At the HSE06@PBE level, substitutional Ba on the Sr site (BaSr) in Sr$_6$GaN$_5$ in P6$_3$/mcm (site fraction 1/12) shows a calculated gap between filled and empty levels of 1.198 eV. At the PBEsol level, substitutional Sb on the Ti site (SbTi) in Ba$_2$NbTiO$_6$ in P4/mmm (site fraction 1/4) shows a lattice constant a of 4.075 Å, a lattice constant c of 8.150 Å, a mean distance from the doped site to its 6 nearest neighbours of 2.196 Å and a change in volume per atom of 3.796 %. According to LAK, As substituting for Si in C3Si in P3m1 (1 in 9) (remark: doubtful: it includes the strain energy of another functional's geometry) has a substitution energy of 4.4 eV. According to PBEsol, the (100) surface of LiFeP in P4/nmm (3.7 Å film) (remark: doubtful) has a surface energy of 1.8 J/m². According to PET-MAD-S 1.6 (machine-learned potential), the (110) surface of YSc4N5 in I4/m (15.3 Å film) has a surface energy of 2.0 J/m². According to r2SCAN, substitutional Sr on the La site (SrLa) in CsCl-type LaZn in Pm$\bar{3}$m (site fraction 1/16) has a density of states within about 0.4 eV of the Fermi level of 0.906 states/eV per atom. At the SevenNet-l3i5 (machine-learned potential) level, Sc$_4$O$_3$S$_3$ in R32 shows a bulk modulus of 101 GPa. At the HSE06@PBE level, a (100) slab of gallia (Ga$_2$O$_3$) (slab thickness of about 12 Å) shows an electron affinity of 4.1 eV. At the PBE level, GeSiO$_4$ in I4$_1$/amd shows a density of 4.778 g/cm³, a mean distance to the nearest neighbour of 1.683 Å, a lattice constant a of 6.046 Å, a lattice constant c of 6.263 Å and a mean distance from Ge to its 8 nearest neighbours of 2.110 Å. According to rVV10, a 2D sheet of Sc$_2$Se$_2$Te in R$\bar{3}$m (1-layer) has an electron affinity of 4.7 eV. According to PBEsol, a (11$\bar{2}$0)-oriented IrCu surface in P$\bar{6}$m2 (5.3-Å-thick slab) has a mean distance to the nearest neighbour of 2.497 Å, a distance between the film's outermost nuclei of 3.803 Å and a shortest distance between two atoms of 2.452 Å. Measurements on ZnTe (F-43m) find a band gap of 2.3 eV (bulk). At the vdW-DF-cx level, ZnTe in F-43m shows a calculated band gap of 1.2 eV. According to revTPSS, a (11$\bar{2}$0)-oriented Al$_4$P$_2$AsSb surface in R3m (4.1-Å-thick slab) has an electron affinity of 3.6 eV. At the MACE-MPA-0 (machine-learned potential) level, a neutral Mg antisite on the Zn site (MgZn) in MgCd$_2$ZnSe$_4$ in I$\bar{4}$ (32-atom host supercell, chemical potentials taken from the elemental phases) shows a defect formation energy of -1.1 eV. At the PBEsol level, a neutral Co vacancy defect (VCo) (4-fold site) in Hf$_4$Co$_7$Ge$_6$ in Im$\bar{3}$m (34-atom host supercell, chemical potentials taken from the elemental phases) shows a defect formation energy of 1.9 eV. According to LDA, CsTlAgTiF$_6$ in F$\bar{4}$3m (remark: doubtful) has a density of states within about 0.4 eV of the Fermi level of 0.467 states/eV per atom and a spin polarisation near the Fermi level of 66.49 %.